rev-vdW-DF2 run on Ge₂Po₂TeS [P1̄, No. 2], periodic 2/2 multilayer finished: mean interatomic distance between sulfur and its 2 nearest neighbouring atoms = 2.341 Å